Computed values

Formula	Space group	System	Method	Remark	Result
hafnon (HfSiO$_{4}$)	-	lanthanum-vacancy pair (LaHf–VO), charge -2, spin 1/2, about Cs symmetry, nucleus: O with 1 Si at 1.60 Å, 1 Hf at 2.06 Å and 1 La at 2.62 Å, 4.63 Å from the atom with the most spin	DD-PBE0 on HSE06 geometries	-	isotropic ¹⁷O hyperfine coupling a -7.41 MHz; axial ¹⁷O hyperfine coupling b (A∥ = a + 2b) -0.80 MHz; quadrupole coupling eQVzz/h of ¹⁷O -3.59 MHz; net spin on the atom (in its Voronoi cell) 0.007 electrons
monoclinic ZrO$_{2}$	P2$_{1}$/c, No. 14	lanthanum-nitrogen pair (LaZr–NO), charge +3, spin 1/2, on the O site with 3 Zr at a mean 2.09 Å, about C1 symmetry, nucleus: O with 1 N at 1.34 Å, 2 Zr at 2.19 to 2.44 Å and 1 La at 2.40 Å, 1.34 Å from the atom with the most spin	DD-PBE0 on HSE06 geometries	-	isotropic ¹⁷O hyperfine coupling a -14.6 MHz; axial ¹⁷O hyperfine coupling b (A∥ = a + 2b) -28.3 MHz; quadrupole coupling eQVzz/h of ¹⁷O -11.7 MHz; net spin on the atom (in its Voronoi cell) 0.154 electrons
α-quartz SiO$_{2}$	P3$_{2}$21, No. 154	sulfur-sulfur pair (SO–SO), charge +1, spin 1/2, about C2 symmetry, nucleus: O with 2 Si at 1.60 to 1.63 Å, 3.06 Å from the atom with the most spin, mean of 2 alike	HSE06 hybrid DFT	-	isotropic ¹⁷O hyperfine coupling a -2.13 MHz; axial ¹⁷O hyperfine coupling b (A∥ = a + 2b) -1.03 MHz; quadrupole coupling eQVzz/h of ¹⁷O -5.19 MHz; field-gradient asymmetry η 0.24; net spin on the atom (in its Voronoi cell) 0.007 electrons; net p spin on the atom (in its PAW sphere) 0.004 electrons
rutile GeO$_{2}$	-	aluminum-gallium pair (AlGe–GaGe), charge -1, spin 1/2, about Cs symmetry, nucleus: O with 2 Ge at 1.86 to 1.88 Å and 1 Al at 1.88 Å, 2.6 Å from the atom with the most spin, mean of 2 alike	HSE06 hybrid DFT	-	isotropic ¹⁷O hyperfine coupling a -4.23 MHz; axial ¹⁷O hyperfine coupling b (A∥ = a + 2b) -5.62 MHz; quadrupole coupling eQVzz/h of ¹⁷O 6.26 MHz; field-gradient asymmetry η 0.76; net spin on the atom (in its Voronoi cell) 0.029 electrons; net s spin on the atom (in its PAW sphere) 0.001 electrons
sapphire (Al$_{2}$O$_{3}$)	-	iridium-for-aluminum substitution (IrAl), charge +3, spin 3/2, about C3 symmetry, nucleus: O with 4 Al at 1.83 to 2.03 Å, 3.48 Å from the atom with the most spin, mean of 3 alike	HSE06 hybrid DFT	-	isotropic ¹⁷O hyperfine coupling a -1.18 MHz; axial ¹⁷O hyperfine coupling b (A∥ = a + 2b) -1.03 MHz; quadrupole coupling eQVzz/h of ¹⁷O 2.49 MHz; field-gradient asymmetry η 0.55; net spin on the atom (in its Voronoi cell) 0.016 electrons; net s spin on the atom (in its PAW sphere) 0.001 electrons
ZrHfO$_{4}$	Pc, No. 7	manganese-for-hafnium substitution (MnHf), polar orthorhombic phase, Hf and Zr in alternate (001) planes, charge +1, spin 2, about C1 symmetry, nucleus: O with 2 Hf at 2.01 to 2.23 Å and 1 Zr at 2.16 Å, 4.01 Å from the atom with the most spin	r2SCAN on HSE06 geometries	a state with opposed spins is lower; the ground state is unsure; in a test radical the isotropic part was over 25% off the all-electron value	isotropic ¹⁷O hyperfine coupling a -3.14 MHz; axial ¹⁷O hyperfine coupling b (A∥ = a + 2b) -2.81 MHz
monoclinic Ga$_{2}$O$_{3}$	-	indium-vacancy pair (InGa–VGa), charge -2, spin 1/2, on the Ga site with 4 O at a mean 1.84 Å and the Ga site with 6 O at a mean 2.00 Å, about Cs symmetry, nucleus: O with 4 Ga at 1.87 to 2.10 Å, 2.72 Å from the atom with the most spin, mean of 2 alike	HSE06 hybrid DFT	-	isotropic ¹⁷O hyperfine coupling a -4.25 MHz; axial ¹⁷O hyperfine coupling b (A∥ = a + 2b) -5.03 MHz; quadrupole coupling eQVzz/h of ¹⁷O -2.33 MHz; field-gradient asymmetry η 0.34; net spin on the atom (in its Voronoi cell) 0.026 electrons; net s spin on the atom (in its PAW sphere) 0.001 electrons
m-HfO$_{2}$	-	indium-lanthanum pair (InHf–LaHf), charge -1, spin 1/2, about C1 symmetry, nucleus: O with 1 Hf at 2.06 Å, 1 In at 2.08 Å, 1 O at 2.12 Å and 1 La at 2.35 Å, 2.12 Å from the atom with the most spin	HSE06 hybrid DFT	this charge is never the stable one	isotropic ¹⁷O hyperfine coupling a -60.7 MHz; axial ¹⁷O hyperfine coupling b (A∥ = a + 2b) -76.6 MHz; quadrupole coupling eQVzz/h of ¹⁷O -7.28 MHz; field-gradient asymmetry η 0.65; net spin on the atom (in its Voronoi cell) 0.465 electrons; net s spin on the atom (in its PAW sphere) 0.011 electrons
ZnGaInO$_{4}$	P2/m, No. 10	oxygen vacancy (VO), Ga and Zn ordered in rows, charge +1, spin 1/2, on the O site with 3 In and 1 Zn at a mean 2.12 Å, about Cs symmetry, nucleus: O with 1 Zn at 2.03 Å and 3 In at 2.13 to 2.19 Å, 3.94 Å from the atom with the most spin	PBEsol on HSE06 geometries	this charge is never the stable one	isotropic ¹⁷O hyperfine coupling a -62.2 MHz; axial ¹⁷O hyperfine coupling b (A∥ = a + 2b) -8.04 MHz; quadrupole coupling eQVzz/h of ¹⁷O 1.57 MHz; net spin on the atom (in its Voronoi cell) 0.061 electrons
hexagonal La$_{2}$O$_{3}$	P$\bar{3}$m1, No. 164	germanium-silicon pair (GeLa–SiLa), charge +1, spin 1/2, about C1 symmetry, nucleus: O with 5 La at 2.42 to 2.81 Å, 3.3 Å from the atom with the most spin, mean of 2 alike	PBEsol on HSE06 geometries	this charge is never the stable one	isotropic ¹⁷O hyperfine coupling a -8.84 MHz; axial ¹⁷O hyperfine coupling b (A∥ = a + 2b) -4.42 MHz; quadrupole coupling eQVzz/h of ¹⁷O 1.06 MHz; net spin on the atom (in its Voronoi cell) 0.036 electrons
MgO	Fm$\bar{3}$m, No. 225	boron-titanium pair (BMg–TiMg), charge +2, spin 1/2, about C1 symmetry, nucleus: O with 1 Ti at 2.01 Å and 4 Mg at 2.02 to 2.11 Å, 2.01 Å from the atom with the most spin	r2SCAN on HSE06 geometries	in a test radical the isotropic part was over 25% off the all-electron value	isotropic ¹⁷O hyperfine coupling a 0.01 MHz; axial ¹⁷O hyperfine coupling b (A∥ = a + 2b) -3.42 MHz
bixbyite Y$_{2}$O$_{3}$	-	silicon-hydrogen pair (Si$_\text{Y}$–H$_\text{i}$), charge +1, spin 1/2, on the Y site with 6 O at a mean 2.28 Å, about C1 symmetry, nucleus: O with 1 Si at 1.67 Å and 3 Y at 2.34 to 2.63 Å, 1.67 Å from the atom with the most spin	PBEsol on HSE06 geometries	this charge is never the stable one	isotropic ¹⁷O hyperfine coupling a -64.5 MHz; axial ¹⁷O hyperfine coupling b (A∥ = a + 2b) -11.7 MHz; quadrupole coupling eQVzz/h of ¹⁷O -2.92 MHz; net spin on the atom (in its Voronoi cell) 0.078 electrons
bixbyite In$_{2}$O$_{3}$	Ia$\bar{3}$, No. 206	ruthenium-for-indium substitution (RuIn), charge +1, spin 1, on the In site with 6 O at a mean 2.18 Å, about Ci symmetry, nucleus: O with 1 Ru at 1.97 Å and 3 In at 2.22 to 2.30 Å, 1.97 Å from the atom with the most spin, mean of 2 alike	HSE06 hybrid DFT	-	isotropic ¹⁷O hyperfine coupling a -2.77 MHz; axial ¹⁷O hyperfine coupling b (A∥ = a + 2b) 4.66 MHz; quadrupole coupling eQVzz/h of ¹⁷O -3.06 MHz; field-gradient asymmetry η 0.49; net spin on the atom (in its Voronoi cell) 0.102 electrons; net s spin on the atom (in its PAW sphere) 0.001 electrons
anatase TiO$_{2}$	I4$_{1}$/amd, No. 141	vanadium-for-titanium substitution, charge 0, spin 1/2, about Cs symmetry, nucleus: O with 2 Ti at 1.88 to 1.90 Å and 1 V at 2.08 Å, 2.08 Å from the atom with the most spin	DD-PBE0 on HSE06 geometries	-	isotropic ¹⁷O hyperfine coupling a 0.51 MHz; axial ¹⁷O hyperfine coupling b (A∥ = a + 2b) -2.96 MHz; quadrupole coupling eQVzz/h of ¹⁷O 1.60 MHz; net spin on the atom (in its Voronoi cell) 0.017 electrons
zircon (ZrSiO$_{4}$)	-	nitrogen-phosphorus pair (NO–PSi), charge -1, spin 1/2, about C1 symmetry, nucleus: O with 1 Si at 1.61 Å and 2 Zr at 2.19 to 2.21 Å, 2.21 Å from the atom with the most spin	DD-PBE0 on HSE06 geometries	this charge is never the stable one	isotropic ¹⁷O hyperfine coupling a 6.06 MHz; axial ¹⁷O hyperfine coupling b (A∥ = a + 2b) -1.74 MHz; net spin on the atom (in its Voronoi cell) 0.040 electrons
wurtzite ZnO	P6$_{3}$mc, No. 186	magnesium-tin pair (MgZn–SnZn), charge +1, spin 1/2, about Cs symmetry, nucleus: O with 1 Sn at 2.03 Å and 3 Zn at 2.04 Å, 2.03 Å from the atom with the most spin	DD-PBE0 on HSE06 geometries	probably depends on the cell's size	isotropic ¹⁷O hyperfine coupling a -148 MHz; axial ¹⁷O hyperfine coupling b (A∥ = a + 2b) -10.3 MHz; quadrupole coupling eQVzz/h of ¹⁷O -2.60 MHz; net spin on the atom (in its Voronoi cell) 0.082 electrons